Simulation summary

| Crystal | Symmetry | Case | Method | Remark | γ<sub>surf</sub> [J m⁻²] |
|---|---|---|---|---|---|
| tetragonal Ti<sub>3</sub>CoPd<sub>2</sub> | P4/mmm | (101) face, 10.8 Å thick layer | DFT (PBEsol) | - | 2.4 |
| hexagonal barium iridate (BaIrO<sub>3</sub>) | P6<sub>3</sub>mc | (10-10) face, 14.8 Å thick layer | HSEsol | doubtful: it includes the strain energy of another functional's geometry | 0.4 |